First-principles data

## ordered MnS₀.₅Se₀.₅ in P3m1, No. 156, (101̄0) in-plane biaxial strain of -0.8%
GGA-PBEsol results
remark: not the ground state
theoretical bandgap: 0.00 eV

## ordered GeS₀.₂₅Se₀.₇₅ in P2₁, No. 4
rev-vdW-DF2 results
a-axis lattice constant: 7.672 Å
lattice parameter b: 4.370 Å
lattice parameter c: 11.54 Å
volumetric mass density: 5.093 g/cm^3
average distance from each atom to its closest neighbor: 2.544 Å
β (conventional cell): 109.4 deg